First-principles data

PET-OMat-S+D3(BJ) (machine-learned potential) predicts that HfS2 (R-3m) has a volume of 22.0 Å³ per atom. PBEsol predicts that GaAl4N5 (Imm2) has a volume of 10.7 Å³ per atom. HISS gives PdMn7 (Fm-3m) (remark: doubtful) a volume of 18.0 Å³ per atom. r2SCAN predicts that Ga2Al2As3Sb (C2) ((001) biaxial strain, ε = -3%) has a volume of 23.4 Å³ per atom. AM05 predicts that CdZrN2 (R-3m) has a volume of 12.7 Å³ per atom. PET-OMat-S+D3(BJ) (machine-learned potential) predicts that ZnSiPBi (I212121) has a volume of 23.9 Å³ per atom. PBEsol predicts that ZrIr2In (Pmmm) has a volume of 16.9 Å³ per atom. r2SCAN gives lithium aluminum telluride (LiAlTe2) (P3m1) a volume of 26.6 Å³ per atom. PBEsol gives SrHOI (P63mc) (at a pressure of 1.5 GPa) a volume of 21.0 Å³ per atom. r2SCAN predicts that Nb5Ir (Cmmm) has a volume of 17.2 Å³ per atom. rev-vdW-DF2 gives MgRuCuSn (F-43m) a volume of 15.8 Å³ per atom. MACE-MPA-0 (machine-learned potential) predicts that Ga2AlN2P (P3m1) has a volume of 14.0 Å³ per atom. PET-OMAD-S (machine-learned potential) predicts that CaMg2NSb (P4/mmm) has a volume of 18.3 Å³ per atom. r2SCAN+rVV10 gives Sn2Ge2SeS2Te (Pm) a volume of 25.8 Å³ per atom. PBEsol predicts that AgInAt4 (I-4) ((001) biaxial strain, ε = +0.8%) has a volume of 42.8 Å³ per atom. r2SCAN predicts that RbNiBiF6 (P3) has a volume of 17.2 Å³ per atom.